Computed values

compound & symmetry & case & theory & remark & result \\
\hline
excess Rh atom in non-crystalline Al$_2$O$_3$ & - & net charge +1, Fermi energy at midgap, cell average over ground-state sites & HSE06 on r2SCAN geometries & not checked against measurements; a learned potential made the glass & solution energy relative to an isolated Rh atom -2.22 eV \\
α-cristobalite SiO2(101) with 4.9 single silanols per nm² & - & etch step (*O)3SiF + CH2F2(g) → (*O)2SiF2 + *OCH2F (CH2F2 breaking the Si-O back bond), 1.63 nm² cell & r2SCAN+rVV10 & - & Bader charge on the reacting Si atom in the transition state 3.38 e; Bader charge on the reacting O atom in the transition state -1.57 e; Bader charge on the reacting C atom in the transition state 0.93 e; Bader charge on the reacting F atom in the transition state -0.84 e \\
PtAl & P2$_1$3 & freestanding 0.73-nm-thick (100)-oriented thin film, 6 atomic planes, Al/Pt-terminated top and bottom, each cut 0.92 Å above the next Al/Pt plane, 300 K, J ∥ higher-σ in-plane <100> axis & PBEsol on rescaled r2SCAN geometries & not checked against measurements & Sharvin conductance per width G$_{Sh}$/W at a Fermi-level offset of -0.2 eV 4.85 G₀/nm; Sharvin conductance per width G$_{Sh}$/W at a Fermi-level offset of -0.1 eV 4.86 G₀/nm; Sharvin conductance per width G$_{Sh}$/W at a Fermi-level offset of +0.1 eV 4.30 G₀/nm; Sharvin conductance per width G$_{Sh}$/W at a Fermi-level offset of +0.2 eV 4.04 G₀/nm \\
cluster of 6 Bi atoms on the bare monoclinic HfO$_2$(-111) surface & - & lowest-lying isomer found, unreacted with the support & DFT (PBEsol) & the same calculation in r2SCAN+rVV10 missed its lab check & −E$_{form}$ per atom of the adsorbed cluster, relative to isolated adatoms (positive = stable) 1.49 eV; energy cost of splitting off one atom as an isolated adatom 1.76 eV; average binding energy per atom of the supported cluster, free-atom reference (positive = bound) 2.53 eV; energy cost of dividing into two surface-bound clusters with 4 and 2 atoms 0.71 eV; energy cost of dividing into two surface-bound clusters with 3 and 3 atoms 1.17 eV \\
aqueous cleavage of the Si-O bond of Si(OH)-O at a corner of the cage Si4O6, whose other corners bear H (a cluster model of SiO2) by water & - & +3 explicit H2O, pure H2O, associative & PBE0-D3(BJ)/SMD//B3LYP-D4 & this method missed its lab check; in ωB97M-V/SMD it lies below a neighboring minimum, so is no barrier from that side & G(TS2) − G(separated reactants) for H transfer at 25 °C 34.9 kJ mol⁻¹ \\
Ti-substituted Pca2₁ ZrO$_2$, 6.25% of cation sites & - & (111) thin film, in-plane biaxial strain -1%, one Zr$_{30}$Ti$_2$O$_{64}$ quasirandom supercell, homogeneous ferroelectric switching along the polar/spacer layer-exchange path & r2SCAN+rVV10 & - & volume per cation site (TS) 33.51 Å³; computed E$_g$ (at the transition state) 3.5 eV \\
amorphous Ta$_2$O$_5$ film surface with an areal OH density of 4.7/nm² & - & acetylacetone (enol) adsorbed, 1.27 nm² of surface per supercell & transition-state theory on HSE06-D3(BJ)//r2SCAN+rVV10 & not checked against measurements; one patch of a glass that a learned potential made; the slab has a lower form & activation energy for molecular desorption from the Arrhenius equation at 250 °C 1.36 eV; log10(k$_{des}$/s⁻¹) for molecular desorption at 150 °C 2.8; log10(k$_{des}$/s⁻¹) for molecular desorption at 250 °C 5.9; log10(k$_{des}$/s⁻¹) for molecular desorption at 350 °C 8.0; log10(k$_{des}$/s⁻¹) for molecular desorption at 450 °C 9.5 \\
a-GeO$_2$ & - & reaction Ge-O + H2O → Ge-OH + H-O of one molecule with one Ge-O bond, for one representative 1.75 Å Ge–O bond, attacked Ge coordinated by 4 O, leaving O by 2 Ge, Ge–O–Ge angle 122° & PBE0-D3(BJ) on r2SCAN+rVV10 geometries & the same calculation in r2SCAN+rVV10 missed its lab check on reaction energies; a learned potential made the glass; the attacked bond doesn't fully break & ΔE$_r$ with respect to the isolated gas molecule and the empty glass host (exothermic if < 0) 0.35 eV \\
ZrCu$_2$Zn & Fm-3m & geometry optimized at the r²SCAN level & r2SCAN+SOC & - & ⟨v$_F$⟩ 6.14 ×10⁵ m/s \\
[MoO$_2$F$_3$(OH)]²⁻ in aqueous solution & - & distorted octahedral structure, 2S + 1 = 1 & B3LYP-D4/C-PCM with no outer waters & - & highest harmonic frequency 3782 1/cm \\
bond scission in Ta(CH$_3$O)(NH)* to give Ta(CH$_3$O)* and NH* on the N-terminated ε-TaN(10-11) slab & - & - & rev-vdW-DF2 & this method puts whole depositions too far uphill & reaction energy E$_{rxn}$, non-interacting separate adsorbates 0.22 eV \\
Si-O bond cleavage in Si(OH)$_3$-OB(OH)$_2$ (a borosilicate glass cluster model) by HF with H$_3$O⁺ in aqueous solution & - & associative mechanism, 3 additional explicit waters, preformed etchant complex at 1 mol/L & LC-ωPBE-D3(BJ)/SMD//B3LYP-D4 & this method missed its lab check & Gibbs free energy of association of the separated reactants into the reactant complex at 25 °C 24.3 kJ mol⁻¹; ΔG‡(TS1) relative to separated reactants (Si–F formation + 2 H transfers, 25 °C) 62.0 kJ mol⁻¹; G$_{rel}$ of the intermediate (adduct, 25 °C, separated reactants as reference) 28.9 kJ mol⁻¹; free energy of the second transition state (Si–O bond breaking and 2 hydrogen transfers) with respect to the isolated reactants at 25 °C 44.6 kJ mol⁻¹; ΔG$_{PC}$ relative to isolated reactants (T = 25 °C) 12.5 kJ mol⁻¹ \\